Calculated properties

According to LDA, a 2D sheet of ordered GaSe0.5S0.5 (Pmn21) (2 layers) has a computed smallest valence-to-conduction band gap at the same k-point of 1.705 eV.
According to HSE06, Cr substituting for Co in CoSn2 (I4/mcm) (1 in 8) (remark: doubtful: the cells may be in different spin or electronic states, so their differences needn't come from the stated change) has a substitutional energy of -3.3 eV.
According to r²SCAN+rVV10, chromium substituting for indium (Cr_In) in chalcopyrite CuInS2 (1 in 8) has a net μ_spin per cell of 3 Bohr magnetons and a maximum spin magnetic moment on a single atom of 3.176 Bohr magnetons.
According to vdW-DF2, a neutral scandium-on-yttrium antisite defect (Sc_Y) (site 3 of 4) in ScSe7Y4 (Cm) (36-atom cell, from the pure elements) (remark: doubtful: it includes the strain energy of another functional's geometry) has a formation energy of 0.7 eV.
At the N12-SX level, the (110) CaIrY surface (F-43m) (7.1 Å film) shows a VBM depth below vacuum of 2.9 eV.
At the optB88-vdW level, a 2D sheet of BrPoRh (C2/m) (1 layer) shows an EA of 4.2 eV.
At the r²SCAN level, the (10-11) GeSb2Te4 surface (R-3m) (11.0 Å film) shows a vacuum work function of 4.4 eV.
According to r²SCAN, a neutral silver vacancy defect (Vac_Ag) in AgInZr6 (Pm-3) (32-atom cell) has a density of states N(E) averaged over approximately EF ± 0.4 eV of 1.003 states/eV per atom.
At the PBEsol+DMFT level, the (110) IrNiScTi surface (F-43m) (6.6 Å film) shows a maximum dynamically screened moment of a d shell in the paramagnetic state of 0.281 Bohr magnetons, a largest unscreened (instantaneous) d-shell local moment of 1.641 Bohr magnetons and a mass enhancement m*/m of 1.196.
According to PBEsol, phosphorus substituting for tellurium (P_Te) (next to 3 Cd and 1 Zn) in CdSe2Te3Zn4 (Cm) (1 in 9) has a substitutional energy of 0.8 eV.
According to MS1, the (010) Ag2S2SeTe surface (Cmc21) (8.4 Å film) has an EA of 3.9 eV.
At the MVS level, a neutral lanthanum vacancy defect (Vac_La) in LaTe4Y3 (Cmmm) (32-atom cell) shows a density of states N(E) averaged over approximately EF ± 0.4 eV of 0.529 states/eV per atom.